DFT results

Calculations on MnCo3Pd (Imm2) ((010) plane strained biaxially by -3.6%) with HSE06 yield a magnetization M of 1.99 Bohr magnetons per atom.

With LDA, we obtain for Fe2Co3Pt2Ni (Pmm2) a magnetization M of 1.51 Bohr magnetons per atom.

Calculations on Mn2Fe5Pt (Imm2) with PBEsol (remark: not the ground state) yield a magnetization M of 0.24 Bohr magnetons per atom.

Calculations on Ba2EuSb2 (P-3m1) with EV93 yield a magnetization M of 1.40 Bohr magnetons per atom.